Calculated properties

Formula & Symmetry & Case & Theory & Remark & Electron affinity [eV] & experiment \\
\hline
α-PbO2-type germania & Pbcn & (010) face, 8.1 Å thick film & WC & - & 6.50 & - \\
ZnH$_{2}$O$_{2}$ & - & neutral O vacancy defect in a sheet, 35 atoms per supercell & HSE06@PBE & doubtful & 1.11 & - \\
tetragonal scheelite BiVO4 & I41/a & (001) surface, 11.8 Å film & GGA-PBE & - & 5.04 & - \\
zinc(II) selenide & - & film with its surfaces parallel to the (110) planes, thickness ~8 Å, S replacing the outermost Se atoms & revTPSS & - & 3.68 & - \\
Al$_{3}$As$_{2}$Sb & P3m1 & (11$\bar{2}$0) face, 4.1 Å thick film & GGA-PBE & - & 3.71 & - \\
Y$_{3}$In$_{2}$N$_{5}$ & R$\bar{3}$m & (11$\bar{2}$0) face, 3.4 Å thick film & DFT-LDA & - & 3.43 & - \\
MoSeTe & P$\bar{3}$m1 & two-dimensional structure, 4 monolayers & r²SCAN & - & 4.49 & - \\
beta-MgCl2 & P-3m1 & sheet, 3 layers & rSCAN & - & 1.99 & - \\
silicon dioxide & Pna2$_{1}$ & (010) face, 7.1 Å thick film & PW91 & - & 4.53 & SiO2 (amorphous): electron affinity = 0.9 eV (298 K) \\
lutetium tantalate & Pc & (010) face, 5.0 Å thick film & HSE & - & 2.85 & - \\
titania & Pnma & (010) face, 7.5 Å thick film & HSE03 & - & 4.16 & TiO2 (phase not stated): electron affinity = 4.1 eV (from conduction band minimum versus vacuum) \\
ScGaN$_{2}$ & P3m1 & (11$\bar{2}$0) face, 10.1 Å thick film & GGA-PBEsol & - & 2.45 & - \\
Mg$_{2}$SnZn$_{3}$S$_{3}$Se$_{3}$ & P31m & (10$\bar{1}$0) face, 18.1 Å thick film & DFT-LDA & - & 3.73 & - \\
InAl$_{2}$N$_{2}$As & P3m1 & (11$\bar{2}$0) face, 5.2 Å thick film & r²SCAN+D3(BJ) & - & 4.54 & - \\
Cd$_{2}$In$_{2}$O$_{5}$ & P$\bar{3}$m1 & two-dimensional structure, 2 monolayers & vdW-DF-cx & - & 7.15 & - \\
HfO2 & - & (001) film, about 10 Å thick, with Se for the outermost O & HSE06@PBE & - & 3.40 & - \\
InGa$_{2}$PAs$_{2}$ & P3m1 & (11$\bar{2}$0) face, 10.3 Å thick film & RPBE & - & 3.89 & - \\
arsenic selenide & - & S incorporated on the Se sublattice (site 3 of 3) in a sheet, sublattice concentration 1/18 & vdW-DF2 & - & 4.57 & - \\
rock-salt PbTe & Fm-3m & (001) surface, 16.1 Å film & GGA-PBE & - & 3.71 & PbTe (Fm-3m): electron affinity = 4.6 eV \\
Rb3Bi & - & (0001) film, about 12 Å thick, with Cs for the outermost Rb & SCAN & - & 1.65 & - \\
In$_{2}$TeS & Pmn2$_{1}$ & (100) face, 4.2 Å thick film & RPBE & - & 4.18 & - \\
MgCdZnO$_{3}$ & P3m1 & (11$\bar{2}$0) face, 8.4 Å thick film & GGA-PBE & - & 4.38 & - \\
MgZnO2 & P3m1 & (11-20) surface, 6.5 Å film & PBEsol+D3(BJ) & - & 3.34 & - \\
In$_{4}$GaAs$_{5}$ & R3m & (11$\bar{2}$0) face, 6.4 Å thick film & r²SCAN & - & 4.52 & - \\